ErZnAsO (P4/nmm, #129), temperature: 600 K by r2SCAN -> median group velocity of heat-carrying phonons along the direction of lowest thermal conductivity 2.1 km s⁻¹, median lifetime of heat-carrying phonons along the direction of lowest thermal conductivity 16 ps
AgMgCrF6 (P-31c, #163), temperature: 300 K by r2SCAN+U -> median group velocity of heat-carrying phonons along the direction of lowest thermal conductivity 1.4 km s⁻¹, median lifetime of heat-carrying phonons along the direction of lowest thermal conductivity 4.7 ps
CsAs4O6I (P6/mmm, #191), temperature: 600 K by r2SCAN+rVV10 -> median group velocity of heat-carrying phonons along the direction of lowest thermal conductivity 1.5 km s⁻¹, median lifetime of heat-carrying phonons along the direction of lowest thermal conductivity 8.0 ps
grumiplucite (Bi2HgS4) (C2/m), at 300 K by r2SCAN+rVV10 -> median speed of heat-carrying phonons along the highest-κ direction 1.2 km s⁻¹, κ-weighted median phonon lifetime for transport along the most conductive direction 13 ps
Y4OsBr4 (C2/c, #15), temperature: 300 K by r2SCAN+rVV10 -> median group velocity of heat-carrying phonons along the direction of lowest thermal conductivity 1.4 km s⁻¹, median lifetime of heat-carrying phonons along the direction of lowest thermal conductivity 15 ps
O3-NaRhO2 (R-3m), at 300 K by r2SCAN -> median speed of heat-carrying phonons along the highest-κ direction 3.2 km s⁻¹, κ-weighted median phonon lifetime for transport along the most conductive direction 18 ps
Lu(SeO3)Cl (Pnma), at 600 K by r2SCAN -> median group velocity of heat-carrying phonons along the direction of lowest thermal conductivity 1.5 km s⁻¹, median lifetime of heat-carrying phonons along the direction of lowest thermal conductivity 4.2 ps
TbCuB5O10 (Ibam), at 600 K by r2SCAN -> median speed of heat-carrying phonons along the highest-κ direction 2.9 km s⁻¹, κ-weighted median phonon lifetime for transport along the most conductive direction 0.71 ps
Ba2YInSe5 (Cmc2_1, #36), temperature: 600 K by r2SCAN+rVV10 -> median speed of heat-carrying phonons along the highest-κ direction 1.3 km s⁻¹, κ-weighted median phonon lifetime for transport along the most conductive direction 4.8 ps
ScNbO4 (C2/m, #12), temperature: 300 K by r2SCAN -> median group velocity of heat-carrying phonons along the direction of lowest thermal conductivity 2.5 km s⁻¹, median lifetime of heat-carrying phonons along the direction of lowest thermal conductivity 9.9 ps
CoCrS3 (P21/m), at 600 K by r2SCAN -> median group velocity of heat-carrying phonons along the direction of lowest thermal conductivity 2.1 km s⁻¹, median lifetime of heat-carrying phonons along the direction of lowest thermal conductivity 11 ps
BeTe (R-3m, #166), temperature: 300 K by r2SCAN+rVV10 -> median speed of heat-carrying phonons along the highest-κ direction 2.0 km s⁻¹, κ-weighted median phonon lifetime for transport along the most conductive direction 27 ps